Q: What does DFT (LDA) give for MgPbSeTe (space group P3m1)?
A: The me* is 0.38 m₀.